Calculations on neutral vanadium on the titanium site in hexagonal Ti2VC [P6_3/mmc] (32-atom cell) with r²SCAN+rVV10 (remark: doubtful: the cells may differ in a second way, such as a distortion that only some of them made, so their differences needn't come from the stated change) yield a DOS within ~0.4 eV of E_F of 0.905 states/eV per atom. Calculations on hexagonal Zr3InN2 [P6_3/mmc] with SG4 yield a DOS within ~0.4 eV of E_F of 0.495 states/eV per atom. With PBEsol, we obtain for ScZr3Zn8 [P3m1] a DOS within ~0.4 eV of E_F of 0.938 states/eV per atom. With PBEsol, we obtain for monoclinic Ca3Ag2Zn [C2/m] a DOS within ~0.4 eV of E_F of 0.703 states/eV per atom. With BEEF-vdW, we obtain for Co4AsSb3 [Pmm2] a DOS within ~0.4 eV of E_F of 0.714 states/eV per atom. With BEEF-vdW, we obtain for Cu(Fe) in tetragonal FePt2Ni [P4/mmm] (1 in 8) a DOS within ~0.4 eV of E_F of 0.878 states/eV per atom, a spin polarization ratio near the Fermi energy of -49.92 %, a net μ_spin per cell of 34.36 μB and a highest spin moment of any atom of 3.149 μB. With r2SCAN, we obtain for monoclinic Mn2FeCoC4 [C2] a DOS within ~0.4 eV of E_F of 0.513 states/eV per atom, a spin polarization ratio near the Fermi energy of -7.67 % and a highest spin moment of any atom of 2.143 μB. With PBEsol, we obtain for Pb substituting for Sn (next to 10 Nb and 2 Ta) in Ta2Nb10Sn3As [Pmmm] (1 in 6) a DOS within ~0.4 eV of E_F of 0.988 states/eV per atom. With r²SCAN+D3(BJ)-ATM+SOC, we obtain for tetragonal CaMgAg5 [I-4m2] a DOS within ~0.4 eV of E_F of 0.352 states/eV per atom. Calculations on neutral Li(i) in trigonal LiBa3Ru2O9 [P-3m1] (30-atom cell) with vdW-DF3-opt1 yield a DOS within ~0.4 eV of E_F of 0.577 states/eV per atom. With r2SCAN, we obtain for As(S) (next to 3 Cu and 1 Ge) in orthorhombic Cu2GeS3 [Imm2] (1 in 15) a DOS within ~0.4 eV of E_F of 0.196 states/eV per atom. Calculations on perovskite GdNiO3 [Pnma] with HSE06 yield a DOS within ~0.4 eV of E_F of 0.093 states/eV per atom, a spin polarization ratio near the Fermi energy of 100 % and a highest spin moment of any atom of 6.934 μB.